Task: estimate the r2SCAN+U+rVV10 result for TiAl2Cl8 (No. 15).
Answer: upper limit of the phonon spectrum 572 cm^-1, ωLO,max at Γ 572 cm^-1, phonon band centre 212 cm^-1, Debye temperature from the first moment of the phonon density of states 408 K, largest gap in the vibrational density of states (VDOS) 97 cm^-1 and energy of zero-point lattice vibrations 39.5 meV/atom

Q: What does r2SCAN+rVV10 give for MgCaSr2Se4 (No. 10)?
A: The upper limit of the phonon spectrum is 272 cm^-1, the ωLO,max at Γ is 272 cm^-1, the phonon band centre is 137 cm^-1, the Debye temperature from the first moment of the phonon density of states is 262 K, the largest gap in the vibrational density of states (VDOS) is 0 cm^-1 and the energy of zero-point lattice vibrations is 25.4 meV/atom.

Q: What does r2SCAN+rVV10 give for ordered SiSe0.5S1.5 (No. 8)?
A: The upper limit of the phonon spectrum is 617 cm^-1, the ωLO,max at Γ is 606 cm^-1, the phonon band centre is 281 cm^-1, the Debye temperature from the first moment of the phonon density of states is 540 K, the largest gap in the vibrational density of states (VDOS) is 31 cm^-1 and the energy of zero-point lattice vibrations is 52.4 meV/atom.

Task: estimate the r2SCAN+U+rVV10 result for FeBAs2O6 (C2/c).
Answer: upper limit of the phonon spectrum 1019 cm^-1, ωLO,max at Γ 1019 cm^-1, phonon band centre 435 cm^-1, Debye temperature from the first moment of the phonon density of states 835 K, largest gap in the vibrational density of states (VDOS) 29 cm^-1 and energy of zero-point lattice vibrations 81.0 meV/atom

Task: estimate the r²SCAN result for Ba4OF6 (No. 186).
Answer: upper limit of the phonon spectrum 463 cm^-1, ωLO,max at Γ 463 cm^-1, phonon band centre 172 cm^-1, Debye temperature from the first moment of the phonon density of states 331 K, largest gap in the vibrational density of states (VDOS) 41 cm^-1 and energy of zero-point lattice vibrations 32.0 meV/atom

Task: estimate the r2SCAN+rVV10 result for BiSbO3 (No. 58).
Answer: upper limit of the phonon spectrum 827 cm^-1, ωLO,max at Γ 827 cm^-1, phonon band centre 287 cm^-1, Debye temperature from the first moment of the phonon density of states 551 K, largest gap in the vibrational density of states (VDOS) 94 cm^-1 and energy of zero-point lattice vibrations 53.4 meV/atom

Task: estimate the r²SCAN result for PdMgF6 (No. 163).
Answer: upper limit of the phonon spectrum 676 cm^-1, ωLO,max at Γ 676 cm^-1, phonon band centre 326 cm^-1, Debye temperature from the first moment of the phonon density of states 626 K, largest gap in the vibrational density of states (VDOS) 126 cm^-1 and energy of zero-point lattice vibrations 60.7 meV/atom

Task: estimate the r2SCAN+rVV10 result for In2Cs3Cl9 (No. 167).
Answer: upper limit of the phonon spectrum 310 cm^-1, ωLO,max at Γ 308 cm^-1, phonon band centre 132 cm^-1, Debye temperature from the first moment of the phonon density of states 253 K, largest gap in the vibrational density of states (VDOS) 26 cm^-1 and energy of zero-point lattice vibrations 24.5 meV/atom

Q: What does r²SCAN give for layered LiRhO2 (R-3m)?
A: The upper limit of the phonon spectrum is 627 cm^-1, the ωLO,max at Γ is 627 cm^-1, the phonon band centre is 359 cm^-1, the Debye temperature from the first moment of the phonon density of states is 689 K, the largest gap in the vibrational density of states (VDOS) is 0 cm^-1 and the energy of zero-point lattice vibrations is 66.8 meV/atom.

Task: estimate the r²SCAN result for B20 CoGe (remark: may be too low, without LO-TO splitting).
Answer: upper limit of the phonon spectrum 304 cm^-1

Q: What does r2SCAN+rVV10 give for hexagonal BaBr2 (No. 189)?
A: The upper limit of the phonon spectrum is 164 cm^-1, the ωLO,max at Γ is 164 cm^-1, the phonon band centre is 88 cm^-1, the Debye temperature from the first moment of the phonon density of states is 169 K, the largest gap in the vibrational density of states (VDOS) is 0 cm^-1 and the energy of zero-point lattice vibrations is 16.4 meV/atom.

Task: estimate the r²SCAN result for Mg2PSe (No. 160).
Answer: upper limit of the phonon spectrum 395 cm^-1, ωLO,max at Γ 391 cm^-1, phonon band centre 199 cm^-1, Debye temperature from the first moment of the phonon density of states 382 K, largest gap in the vibrational density of states (VDOS) 0 cm^-1 and energy of zero-point lattice vibrations 37.1 meV/atom

Q: What does r²SCAN give for La2CaB10O19 (No. 5)?
A: The upper limit of the phonon spectrum is 1519 cm^-1, the ωLO,max at Γ is 1519 cm^-1, the phonon band centre is 630 cm^-1, the Debye temperature from the first moment of the phonon density of states is 1209 K, the largest gap in the vibrational density of states (VDOS) is 91 cm^-1 and the energy of zero-point lattice vibrations is 117.2 meV/atom.

Q: What does r²SCAN give for 1M-K3CoC6N6?
A: The upper limit of the phonon spectrum is 2209 cm^-1.

Task: estimate the r2SCAN+U result for NbFeBa2O6 (No. 194).
Answer: upper limit of the phonon spectrum 808 cm^-1, phonon band centre 297 cm^-1, Debye temperature from the first moment of the phonon density of states 569 K, largest gap in the vibrational density of states (VDOS) 43 cm^-1, energy of zero-point lattice vibrations 55.2 meV/atom and cV(298 K) 0.395 J/(g K)

Task: estimate the r²SCAN result for MgGeP2 (No. 115).
Answer: upper limit of the phonon spectrum 438 cm^-1, ωLO,max at Γ 438 cm^-1, phonon band centre 253 cm^-1, Debye temperature from the first moment of the phonon density of states 486 K, largest gap in the vibrational density of states (VDOS) 0 cm^-1 and energy of zero-point lattice vibrations 47.1 meV/atom

Task: estimate the r²SCAN result for IrSnBiO6 (No. 163) (remark: has imaginary modes; may be too low, without LO-TO splitting).
Answer: upper limit of the phonon spectrum 648 cm^-1

Q: What does r²SCAN give for Be3ZnSe4 (No. 215)?
A: The upper limit of the phonon spectrum is 564 cm^-1, the ωLO,max at Γ is 564 cm^-1, the phonon band centre is 274 cm^-1, the Debye temperature from the first moment of the phonon density of states is 526 K, the largest gap in the vibrational density of states (VDOS) is 141 cm^-1 and the energy of zero-point lattice vibrations is 51.0 meV/atom.

Task: estimate the r2SCAN+U result for WNiCa2O6 (No. 14).
Answer: upper limit of the phonon spectrum 829 cm^-1, phonon band centre 348 cm^-1, Debye temperature from the first moment of the phonon density of states 667 K, largest gap in the vibrational density of states (VDOS) 90 cm^-1, energy of zero-point lattice vibrations 64.7 meV/atom and cV(298 K) 0.463 J/(g K)

Q: What does r2SCAN+U give for Ruddlesden-Popper MnCa2O4 (No. 142)?
A: The upper limit of the phonon spectrum is 842 cm^-1, the phonon band centre is 348 cm^-1, the Debye temperature from the first moment of the phonon density of states is 667 K, the largest gap in the vibrational density of states (VDOS) is 0 cm^-1, the energy of zero-point lattice vibrations is 64.6 meV/atom and the cV(298 K) is 0.683 J/(g K).

Q: What does r2SCAN+U give for Cr2MnZnF8 (No. 12)?
A: The upper limit of the phonon spectrum is 589 cm^-1, the ωLO,max at Γ is 588 cm^-1, the phonon band centre is 255 cm^-1, the Debye temperature from the first moment of the phonon density of states is 490 K, the largest gap in the vibrational density of states (VDOS) is 0 cm^-1 and the energy of zero-point lattice vibrations is 47.5 meV/atom.

Task: estimate the r²SCAN result for YBaGe4N7 (No. 186).
Answer: upper limit of the phonon spectrum 861 cm^-1, ωLO,max at Γ 861 cm^-1, phonon band centre 396 cm^-1, Debye temperature from the first moment of the phonon density of states 760 K, largest gap in the vibrational density of states (VDOS) 59 cm^-1 and energy of zero-point lattice vibrations 73.7 meV/atom

Task: estimate the r²SCAN result for ordered ZnTe0.5S0.5 (No. 8).
Answer: upper limit of the phonon spectrum 321 cm^-1, ωLO,max at Γ 321 cm^-1, phonon band centre 165 cm^-1, Debye temperature from the first moment of the phonon density of states 316 K, largest gap in the vibrational density of states (VDOS) 41 cm^-1 and energy of zero-point lattice vibrations 30.6 meV/atom

Task: estimate the r²SCAN result for gamma-LiBO2.
Answer: upper limit of the phonon spectrum 1211 cm^-1, ωLO,max at Γ 1211 cm^-1, phonon band centre 613 cm^-1, Debye temperature from the first moment of the phonon density of states 1176 K, largest gap in the vibrational density of states (VDOS) 0 cm^-1 and energy of zero-point lattice vibrations 114.1 meV/atom